{"compound": "RuRhCo2", "space_group": "R-3m", "method": "DFT-PBE", "net magnetization [μ_B/atom]": 0.68}